Simulation summary

With vdW-DF-C09, we obtain for ruthenium tetroxide in I-42m, No. 121 a lowest Γ-point phonon frequency excluding acoustic modes (imaginary reported as negative) of 116.4 1/cm.